DFT results

VMoAs4(010) [Cm], 4.9 Å thin film by DFT-PBEsol -> surface energy 1.7 J m⁻²
GaBP2(11-20) [P3m1], 3.5 Å thin film by DFT-HSE06 -> average nearest-neighbour interatomic distance 2.014 Å, slab thickness d between the centres of the outermost atoms 2.645 Å, minimum atomic pair distance r_min 1.847 Å
Mg2Cd3S4Te(11-20) [R3m], 4.2 Å thin film by HISS (remark: doubtful: it includes the strain energy of another functional's geometry) -> surface energy 0.3 J m⁻²
CoPdSi [P4/nmm], (100) surface, 14.0 Å film by PET-OMat-S (machine-learned potential) -> surface energy 1.8 J m⁻²
MnCo2Sn [P4/mmm], neutral Sn vacancy, 32-atom cell by r²SCAN+rVV10 -> mean density of states in a window of roughly ±0.4 eV centred on EF 0.498 states/eV per atom, spin polarization near the Fermi level -17.04 %, cell spin magnetic moment 50.29 Bohr magnetons, maximum spin magnetic moment on a single atom 3.644 Bohr magnetons
In5PAs4 [Imm2], (010) surface, 10.7 Å film by evGW0@r²SCAN -> calculated band gap 1.7 eV
Mn3Fe3PtCo [P4mm] by DFT-PBEsol (remark: doubtful) -> mean density of states in a window of roughly ±0.4 eV centred on EF 1.272 states/eV per atom, spin polarization near the Fermi level 1.02 %, maximum spin magnetic moment on a single atom 1.798 Bohr magnetons
Rb2TeBr6(101) [I4/m], 6.2 Å thin film by HSEsol -> electron affinity χ 3.6 eV
ZrTi3Se8 [R-3m] by HSE06+D3(BJ) (remark: doubtful: it includes the strain energy of another functional's geometry) -> formation energy from the elements -1.3 eV atom⁻¹
Pb3SnSe4, (110)-oriented film, ~12 Å slab cut parallel to the {100} planes of the cubic parent structure by DFT-HSE06 -> electron affinity χ 3.2 eV
CrRh(110) [P4/mmm], 5.5 Å thin film by HISS -> electron work function 4.3 eV
RbMgAgTe2(100) [I-4m2], 11.2 Å thin film by HISS+SOC -> ionisation energy 4.4 eV
In3Ga3Al2P8 [P-4] by r²SCAN+D3(BJ) -> calculated maximum gap around the Fermi energy 1.938 eV, calculated ε(lowest unoccupied) − ε(highest occupied) 1.938 eV
Y2Pd2Ga [P4/mbm], neutral vacant palladium site, vs. pure elements, 30 atoms/cell by r²SCAN+D3(BJ)-ATM -> energy of formation 1.4 eV
ordered Sn0.125Ge0.25Si0.625 [P-42m], neutral copper interstitial, 32-atom host supercell by DFT-r2SCAN -> largest displacement of a host atom 0.050 Å
LaAt3, bromine-on-astatine substitution (2-fold site) in a sheet, 1/24 substitution by DFT-HSE06 -> calculated maximum gap around the Fermi energy 2.719 eV, calculated ε(lowest unoccupied) − ε(highest occupied) 2.719 eV